Formula	Space group	Case	Functional	Remark	Result	observed
K2Mg3GeP4	C222	-	GW (G0W0@HSE06)	-	calculated bandgap 2.14 eV	-
MgLaMn2Al	F222	-	DFT (r2SCAN)	doubtful: it relaxed to a cell whose proportions differ from the given one's by over 8%	electronic density of states near the Fermi level (within about 0.4 eV) 0.781 states/eV per atom; spin polarisation near the Fermi level -14.42 %; largest atomic spin magnetic moment 3.991 Bohr magnetons	-
Ti3Ag	P63/mmc	-	EAM (force field)	-	frequency of the highest optical mode at Γ in the computed cell 262.2 cm⁻¹	-
TlPbI3 (thallium lead iodide)	I4/mcm	-	hybrid DFT (HSE06)	-	lowest optical phonon frequency at Γ (imaginary shown as negative) -29.91 cm⁻¹	-
In2Al2NP3	Amm2	-4.5% isotropic strain within the (001) plane	DFT (r2SCAN)	-	a-axis lattice constant 3.716 Å; b-axis length 7.292 Å; cell parameter along the c axis 11.33 Å; mass density 4.225 g/cc; average distance from each atom to its closest neighbor 2.192 Å; min. Al–1NN distance 1.931 Å	-
La2Mn2O3Te2	Immm	-	M06-2X	-	total magnetic moment per atom 0.00 μ_B/atom	-
CSi4	Imma	-	mTASK	-	calculated bandgap 0.00 eV	Si0.8C0.2 (alloy, amorphous): band gap 2.0 eV (film, plasma-deposited from SiH4 and C2H4)
In3GaSbPAs2	Cm	-	SevenNet-l3i5 (machine-learned potential)	-	longitudinal wave velocity of the polycrystalline aggregate 3.824 km s⁻¹; speed of sound (shear waves, polycrystal) 2.041 km s⁻¹; ΘD (elastic) 221.1 K	-